DFT results

1. melt-quenched amorphous Te<sub>0.5</sub>S<sub>0.3</sub>Ge<sub>0.2</sub>: r²SCAN+rVV10 (remark: a learned potential made the glass) density 4.542 g/cm³, Young's modulus 19.0 GPa, mean coordination 2.45, mean bond length 2.500 Å, formation energy -0.0719 eV/atom
2. amorphous Fe81B10C9: r2SCAN meta-GGA (remark: a learned potential made the glass) density 7.365 g/cm³, mean coordination 12.2, mean bond length 2.479 Å, formation energy 0.121 eV/atom